Within PET-OMAD-S (machine-learned potential), K$_{2}$CdSiTe$_{4}$ (Fmm2, orthorhombic) (+1.5% biaxial strain parallel to (010)) is found to have a volume per atom of 32 A^3/atom.
Au$_{2}$CdSiS$_{3}$Te (Cm, monoclinic) was studied in r²SCAN, where its calculated band gap equals 0.4 eV.
LuNi$_{4}$Ga$_{2}$Al (R$\bar{3}$m, rhombohedral) (+1% biaxial strain parallel to (10$\bar{1}$0)) was studied in HSE06, where its calculated band gap equals 0.0 eV.
Within r2SCAN+D3(BJ), C$_{20}$H$_{20}$AsF$_{6}$O$_{4}$S$_{12}$ (P$\bar{1}$, triclinic) (at 3 GPa) is found to have a lowest q = 0 optical phonon frequency ν$_{opt}$ (minus sign if imaginary) of 44.62 cm^-1.
Within r²SCAN, PdSiS (Pca2$_{1}$, orthorhombic) is found to have a formation enthalpy of -0.6 eV per atom.
ordered SnS$_{0.5}$Se$_{0.125}$Te$_{0.375}$ (C2/m, monoclinic) was studied in MACE-MPA-0 (machine-learned potential), where its formation enthalpy equals -0.4 eV per atom.
Within MS1, magnesium gallium oxide (MgGa$_{2}$O$_{4}$) (Cmce, orthorhombic) is found to have a formation enthalpy of -2.2 eV per atom.
Ca2Al3Ga5 (Pm) was studied in optPBE-vdW, where its density of states within about 0.2 eV of the Fermi energy equals 0.202 states/eV per atom and its total energy with respect to the C222-ordered phase equals 17.71 meV/atom.
Within r²SCAN, MgRhNiIn (F$\bar{4}$3m, cubic) is found to have a volume per atom of 15 A^3/atom.
Within PET-MAD-S 1.6+D3(BJ) (machine-learned potential), C$_{6}$H$_{22}$Br$_{4}$N$_{2}$Sn (P$\bar{1}$, triclinic) is found to have a lowest q = 0 optical phonon frequency ν$_{opt}$ (minus sign if imaginary) of 34.80 cm^-1.
HfWS3Se (R3m) was studied in HISS, where its density of states within about 0.2 eV of the Fermi energy equals 0.162 states/eV per atom.
Within r2SCAN+D3(BJ), TiSHCl (R3m) is found to have a volume per atom of 15 A^3/atom.
C$_{12}$H$_{12}$Cl$_{12}$ (P$\bar{1}$, triclinic) was studied in HSE06, where its calculated band gap equals 5.9 eV.
BaRh$_{2}$P$_{2}$ (I4/mmm, tetragonal) was studied in r2SCAN+rVV10 (remark: doubtful: it includes the strain energy of another functional's geometry), where its formation enthalpy equals -1.1 eV per atom.
zinc monoxide (ZnO) (P3m1, trigonal) (under uniaxial strain of +2.4% in the [11$\bar{2}$0] direction, other dimensions fixed) was studied in r²SCAN, where its average nearest-neighbour interatomic distance equals 1.990 angstrom, its shortest bond length from O to its first coordination sphere equals 1.988 angstrom and its longest O–X distance (X = first-shell neighbor) equals 1.995 angstrom.
Within r²SCAN, Nb$_{2}$CoCu (I4/mmm, tetragonal) is found to have a volume per atom of 14 A^3/atom.